Calculated properties

wurtzite AlN [P63mc], Ge on Al's site next to S on N's site, charge -1, spin 1/2, about Cs symmetry, nucleus: N with 4 Al at 1.86 to 1.92 Å, 3.11 Å from the atom with the most spin, mean of 2 alike by HSE06 -> principal ¹⁴N hyperfine value (smallest in size) 7.67 MHz, principal ¹⁴N hyperfine value (middle in size) 7.70 MHz, principal ¹⁴N hyperfine value (largest in size) 9.95 MHz, core-polarization part of the isotropic ¹⁴N hyperfine coupling -0.49 MHz
h-BN [P63/mmc], O on N's site next to O on N's site, at the measured lattice, charge +1, spin 1/2, about Cs symmetry, nucleus: N with 3 B at 1.45 Å, 3.9 Å from the atom with the most spin, mean of 2 alike by HSE06 -> principal ¹⁴N hyperfine value (smallest in size) 0.44 MHz, principal ¹⁴N hyperfine value (middle in size) 0.45 MHz, principal ¹⁴N hyperfine value (largest in size) 0.94 MHz, core-polarization part of the isotropic ¹⁴N hyperfine coupling -0.03 MHz